Crystal	Space group	Theory	⟨vF⟩ [10⁵ m/s]	Shear modulus (VRH average) [GPa]	Young's modulus (Voigt–Reuss–Hill average) [GPa]	c11 [GPa]	c12 [GPa]	c13 [GPa]
AuPtCa₂	P4/mmm, No. 123	PBEsol	6.781	29.08	76.13	98.55	52.54	50.86